When LaIr3Si2 (P6/mmm) is calculated with LDA, the formation energy from the elements is -0.9 eV atom⁻¹.
We ran SevenNet-l3i5 (machine-learned potential) on Sr2BiTaO6 (R-3) and found that its formation energy from the elements is -2.5 eV atom⁻¹.
We ran MACE-MPA-0 (machine-learned potential) on Li4Ag2ZnSn (R3m) and found that its formation energy from the elements is -0.3 eV atom⁻¹.
When Hf3NbS8 (P-4m2) is calculated with SevenNet-l3i5 (machine-learned potential), the formation energy from the elements is -1.1 eV atom⁻¹.